We ran RPBE//rev-vdW-DF2 on the reaction RuCl(CO)3* → RuCl(CO)2* + CO* on Al-terminated RuAl(100) (remark: this method puts whole depositions too far uphill) and found that its reaction energy (each species adsorbed separately) is -0.45 eV.
We ran RPBE//rev-vdW-DF2 on the reaction Sc(acac)* + H* → Sc* + Hacac* on Al/Sc-terminated Al3Sc(111) (Hacac: acetylacetone (enol), acac: acetylacetonate) (remark: this method puts whole depositions too far uphill) and found that its reaction energy (each species adsorbed separately) is 3.14 eV.
When the reaction Mo((CH3)3CN)2(N(CH3)2)2* + H* → Mo((CH3)3CN)2(N(CH3)2)* + HN(CH3)2* on Si-terminated tetragonal MoSi2(112) is calculated with r2SCAN+rVV10//rev-vdW-DF2 (remark: this method puts whole depositions too far uphill), the reaction energy (each species adsorbed separately) is -1.21 eV.
We ran r2SCAN on r2SCAN+rVV10 geometries on the reaction Si-H + NH3 → Si-NH2 + H2 of one molecule with one Si-H bond in hydrogenated amorphous silicon nitride (SiN:H) with 20% H (modelled as Si44N62H26) (at one 1.49 Å bond picked for a low product, with the attacked Si bonded to 1 H and 3 N, and the leaving H to 1 Si) (remark: the same calculation in r2SCAN+rVV10 missed its lab check on reaction energies; the glass is a bond-switching model; other bonds change too) and found that its reaction energy (from the free gas and the empty glass, with the by-product removed to the gas, negative if favourable) is -0.75 eV.
We ran optB88-vdW//rev-vdW-DF2 on MoO(NH2)Cl2* → MoO(NH)Cl2* + H* on the Mo/N-terminated β-Mo2N(001) surface (remark: this method puts whole depositions too far uphill) and found that its reaction energy (each species adsorbed separately) is 0.20 eV.
When SiCl2CH3* dissociation to SiClCH3* + Cl* at the (111) surface of copper is calculated with rev-vdW-DF2 (remark: not checked against measurements), the reaction energy (each species adsorbed separately) is 0.04 eV.
When CH3N(CH2)CH3* dissociation to CH3N(CH2)CH2* + H* at the (110) surface of molybdenum is calculated with rev-vdW-DF2 (remark: not checked against measurements), the reaction energy (each species adsorbed separately) is -0.50 eV.
We ran rev-vdW-DF2//r2SCAN+rVV10 on the reaction MoO2Cl2 → MoO2Cl* + Cl* at a full inhibitor layer of bis(dimethylamino)dimethylsilane (bound by SiMe2(NMe2)2 → SiC6H17N2* + ½ H2; 1.9 per nm²) on clean ruthenium (0001) surface (1.57 nm² supercell) (remark: not checked against measurements; the inhibitors move aside, over an unknown barrier) and found that its reaction energy (from the separated reactants to the adsorbed products) is -2.32 eV.
We ran r2SCAN+rVV10//rev-vdW-DF2 on the surface reaction SiBrCl2_ads → SiCl2_ads + Br_ads on C54-type TiSi2(131) terminated by both Si and Ti atoms (axis convention a < b < c) (remark: not checked against measurements) and found that its reaction energy (each species adsorbed separately) is -1.31 eV.
We ran r2SCAN+rVV10//rev-vdW-DF2 on the reaction CHC(CF3)O* + O* → CC(CF3)O* + OH* on Rh(211) (remark: not checked against measurements; the slab's lower magnetic state isn't used) and found that its reaction energy (each species adsorbed separately) is -0.90 eV.
When the reaction Al(CH3CH(CH3)O)(N(CH3)2)* → Al(N(CH3)2)* + CH3CH(CH3)O* on Al-terminated γ-TiAl(110) is calculated with optB88-vdW//rev-vdW-DF2 (remark: this method puts whole depositions too far uphill), the reaction energy (each species adsorbed separately) is 0.55 eV.
When splitting of chemisorbed HN(CH3)2 into adsorbed N(CH3)2 and a hydrogen adatom on Al-terminated θ-CuAl2(001) is calculated with optB88-vdW//rev-vdW-DF2 (remark: not checked against measurements), the reaction energy (each species adsorbed separately) is -0.01 eV.